Cs2Ga2As2O [C2/m], +6.75% shear strain between [100] and [010] by r2SCAN => softest optical mode frequency at q = 0 (negative if unstable) 48.27 cm^-1